DFT results

With PBEsol+DMFT, we obtain for SrLa<sub>2</sub>NbO<sub>6</sub> (R-3, no. 148) a largest long-lived d-shell local moment in the paramagnetic state of 0.720 μ_B and a largest instantaneous d-shell magnetic moment of 1.449 μ_B. With HSE06, we obtain for Ca<sub>2</sub>ZrPbO<sub>6</sub> (P2<sub>1</sub>/c, no. 14) (with the lattice vectors of Sr<sub>2</sub>ZrPbO<sub>6</sub>) a calculated electronic band gap of 3.27 eV. With PBEsol, we obtain for LiNi2Al (P4/mmm) a DOS within ~0.2 eV of E<sub>F</sub> of 0.427 states/eV per atom, a Fermi-surface average of v<sub>F</sub> of 4.736 10⁵ m/s, a G<sub>Hill</sub> of 50.63 GPa, a VRH Young's modulus of 132.0 GPa, a C<sub>11</sub> of 144.3 GPa and a C<sub>12</sub> of 114.7 GPa. Calculations on La<sub>4</sub>Ge<sub>2</sub>SSe (Cmmm, no. 65) (P = 0.5 GPa) with PBEsol yield a calculated electronic band gap of 0.00 eV. With PBEsol, we obtain for Co<sub>2</sub>Pt<sub>2</sub>Ni<sub>3</sub> (C2/m, no. 12) (uniaxial [010] strain of +1.6%) an a-axis lattice constant of 8.054 Å, a b of 3.651 Å, a lattice parameter c of 5.741 Å, a crystal density of 13.61 g cm⁻³, a nearest-neighbor distance averaged over all atoms of 2.529 Å and a shortest Ni nearest-neighbour distance of 2.526 Å. Calculations on Hg<sub>2</sub>BeSTe<sub>2</sub> (I-4m2, no. 119) with PET-MAD-S 1.6 (machine-learned potential) yield a C<sub>44</sub> of 28.34 GPa, a ν<sub>VRH</sub> of 0.321, an isotropic aggregate V<sub>P</sub> of 3.323 km s⁻¹, a speed of sound (shear waves, polycrystal) of 1.706 km s⁻¹ and a Θ<sub>D</sub> (elastic) of 188.0 K. Calculations on WMoNi<sub>2</sub> (P4/mmm, no. 123) with PBEsol (remark: without LO-TO splitting) yield a top zone-centre optical mode of 236 cm⁻¹. Calculations on PdCu<sub>4</sub>Ag (F-43m, no. 216) with MACE-MPA-0 (machine-learned potential) yield a G<sub>Hill</sub> of 48.85 GPa, a VRH Young's modulus of 128.8 GPa, a C<sub>11</sub> of 169.7 GPa, a C<sub>12</sub> of 92.29 GPa, a C<sub>44</sub> of 57.09 GPa and a ν<sub>VRH</sub> of 0.318. With vdW-DF-cx, we obtain for a free-standing 2D crystal of GeSeTe (+0.5% in-plane biaxial strain) (remark: doubtful) an E<sub>vac</sub> − E<sub>F</sub> of 5.36 eV. Calculations on BaTa<sub>4</sub>O<sub>6</sub> (P4/mmm, no. 123) with HSEsol yield a DOS within ~0.4 eV of E<sub>F</sub> of 0.135 states/eV per atom. Calculations on Li<sub>2</sub>MnSiSe<sub>4</sub> (I-42m, no. 121) ((001) biaxial strain, ε<sub>∥</sub> = +2.25%, ε<sub>⊥</sub> = 0) with MS2 yield a net magnetic moment μ of 0.62 Bohr magnetons per atom. With HSE06, we obtain for beta-MgMoO4 (C2/m) (-1.5% biaxial strain in the (001) plane) a longest Mg bond length in the first coordination shell of 2.171 Å and a strain component in the direction normal to (001) of 0.947 %. With PET-MAD-S 1.6+D3(BJ) (machine-learned potential), we obtain for C<sub>10</sub>H<sub>18</sub>Br<sub>2</sub>N<sub>4</sub>S<sub>2</sub>Sn (P-1, no. 2) (uniaxial strain ∥ [010]: +2.4%, transverse dimensions constant) (remark: doubtful: the cells may differ in a second way, such as a distortion that only some of them made, so their differences needn't come from the stated change) a ΔE vs. the undeformed cell of 0.189 meV per atom. Calculations on orthorhombic FeMoO3F2 (Cmcm) with PBE+U yield a V/N of 13.5 Å³/atom. With HSE06, we obtain for GaB<sub>4</sub>As<sub>3</sub>PSb (P1, no. 1) (P = 3 GPa) a calculated smallest valence-to-conduction band gap at the same k-point of 2.363 eV and a hole effective mass (harmonic mean over directions) of 0.235 m_e. With PBEsol, we obtain for Co2FeNi3 (P4/mmm) a V/N of 10.5 Å³/atom. With PET-MAD-S 1.6 (machine-learned potential), we obtain for VB<sub>3</sub> (R-3m, no. 166) (uniaxial [1-100] strain of +0.8%) a V/N of 7.8 Å³/atom. Calculations on Ca<sub>2</sub>Ni<sub>6</sub>SnC (R-3m, no. 166) (under biaxial strain of +1.2% in the (0001) plane) with PBEsol+DMFT yield a calculated electronic band gap of 0.00 eV. With optB88-vdW, we obtain for Cu<sub>6</sub>MoO<sub>8</sub> (Pm-3, no. 200) (uniaxial strain ∥ [110]: -3.6%, transverse dimensions constant) a DOS within ~0.4 eV of E<sub>F</sub> of 0.716 states/eV per atom. Calculations on KCoNiF<sub>6</sub> (Imma, no. 74) with PBE+U yield a largest local spin magnetic moment μ<sub>spin</sub> of 3.260 μ_B. With PET-OMAD-S (machine-learned potential), we obtain for InGaO<sub>3</sub> II (under +1.12% shear between [11-20] and [0001]) a ΔE vs. the undeformed cell of 0.400 meV per atom and a tangential stress of 0.998 GPa. With Stillinger-Weber (force field), we obtain for CdHg<sub>4</sub>Se<sub>3</sub>STe (C222<sub>1</sub>, no. 20) (under biaxial strain of -1% in the (010) plane) a V/N of 28.2 Å³/atom. Calculations on PtFe<sub>5</sub> (C2/m, no. 12) (ferromagnetically ordered) with LDA (remark: doubtful: it includes the strain energy of another functional's geometry) yield a formation energy from the elements of 0.03 eV atom⁻¹. With PBEsol, we obtain for LaCo<sub>2</sub>P (Cmmm, no. 65) (ferromagnetically ordered) a V/N of 15.5 Å³/atom. Calculations on ZrSnSe2Te2 (P2/m) with LAK yield a DOS within ~0.2 eV of E<sub>F</sub> of 0.255 states/eV per atom. With PBEsol+D3(BJ), we obtain for rhombohedral LaCuO<sub>3</sub> (uniaxial [0001] strain of -2%) a DOS within ~0.2 eV of E<sub>F</sub> of 0.268 states/eV per atom. With HSE06, we obtain for CaZrTi<sub>2</sub>O<sub>7</sub> (C2, no. 5) a V/N of 14.0 Å³/atom. Calculations on Ti<sub>2</sub>Rh<sub>4</sub>Ni<sub>2</sub>B (I4/mmm, no. 139) (uniaxial [110] strain of -1%) with PBEsol yield a DOS within ~0.2 eV of E<sub>F</sub> of 0.633 states/eV per atom, a ΔE vs. the undeformed cell of 0.899 meV per atom and a uniaxial stress (+ tensile, − compressive) of -2.443 GPa. Calculations on Pd<sub>2</sub>PtNi<sub>3</sub> (R-3m, no. 166) with LDA yield a net magnetic moment μ of 0.52 Bohr magnetons per atom. Calculations on HMnOBr (Cmc2<sub>1</sub>, no. 36) with GW (G₀W₀@r2SCAN) yield a calculated electronic band gap of 4.17 eV. With PBEsol, we obtain for Fe<sub>6</sub>O (P-31m, no. 162) a net magnetic moment μ of 2.03 Bohr magnetons per atom. Calculations on AsNO (I2<sub>1</sub>2<sub>1</sub>2<sub>1</sub>, no. 24) with HSE06 yield a V/N of 15.1 Å³/atom.